First-principles data

Cu<sub>3</sub>PSe<sub>4</sub> (space group P-43m, no. 215); PBEsol; B<sub>0</sub> 73 GPa
Ta<sub>2</sub>AlScO<sub>8</sub> (space group Imm2, no. 44); PET-OMat-S (machine-learned potential); B<sub>0</sub> 201 GPa
Y2HfIn2 (space group Immm); PBEsol; B<sub>0</sub> 71 GPa
Ru<sub>2</sub>ZrSi<sub>2</sub> (space group I4/mmm, no. 139); PBEsol; B<sub>0</sub> 203 GPa
CuRh<sub>2</sub>Hf<sub>3</sub> (space group P4/mmm, no. 123); HSE06; B<sub>0</sub> 165 GPa
InBi<sub>3</sub>S<sub>6</sub> (space group R3m, no. 160); HSE06+D3(BJ); B<sub>0</sub> 44 GPa
Al<sub>9</sub>Pt<sub>2</sub>Sr (space group P6/mmm, no. 191); HSE06; B<sub>0</sub> 90 GPa
BaLiP (space group Cmcm, no. 63); PET-OMAD-S (machine-learned potential); B<sub>0</sub> 39 GPa
PbGaIO<sub>6</sub> (space group P312, no. 149); PBEsol; B<sub>0</sub> 102 GPa
Cd<sub>2</sub>KCsCl<sub>4</sub>Br<sub>2</sub> (space group I4/mmm, no. 139); PET-OMat-S (machine-learned potential); B<sub>0</sub> 27 GPa
Ga<sub>3</sub>Pd<sub>2</sub> (space group P-3m1, no. 164); PBEsol; B<sub>0</sub> 122 GPa
PdNiCo<sub>2</sub>Zr<sub>8</sub> (space group P422, no. 89); PBEsol; B<sub>0</sub> 132 GPa
Hg<sub>6</sub>S<sub>5</sub>Te (space group P3m1, no. 156); PET-OMat-S (machine-learned potential); B<sub>0</sub> 45 GPa
Sr<sub>3</sub>SSe<sub>2</sub> (space group P-3m1, no. 164); PET-MAD-S 1.6 (machine-learned potential); B<sub>0</sub> 47 GPa
Ag<sub>2</sub>RbCs<sub>3</sub>P<sub>2</sub> (space group Pm, no. 6); SevenNet-l3i5 (machine-learned potential); B<sub>0</sub> 13 GPa
Ba<sub>2</sub>Zn<sub>2</sub>SiSn (space group P-6m2, no. 187); PET-MAD-S 1.6 (machine-learned potential); B<sub>0</sub> 44 GPa
MoTiN (space group P31m, no. 157); PET-OMat-S (machine-learned potential); B<sub>0</sub> 245 GPa
Cd2Mg5S7 (space group R3m); r2SCAN; B<sub>0</sub> 60 GPa
Cd<sub>4</sub>Mg<sub>2</sub>Se<sub>3</sub>STe<sub>2</sub> (space group P1, no. 1); PBEsol; B<sub>0</sub> 48 GPa
MgRbSbBr<sub>6</sub> (space group P312, no. 149); PET-OMat-S (machine-learned potential); B<sub>0</sub> 12 GPa
NiYB<sub>2</sub> (space group Amm2, no. 38); HSE06; B<sub>0</sub> 135 GPa
CuAg<sub>2</sub>AsSe<sub>4</sub> (space group I-4, no. 82); PBEsol; B<sub>0</sub> 62 GPa
Hf2TiSnC4 (space group P3m1); PET-MAD-S 1.6 (machine-learned potential); B<sub>0</sub> 141 GPa
IrLiTe<sub>2</sub> (space group R-3m, no. 166); PBEsol; B<sub>0</sub> 46 GPa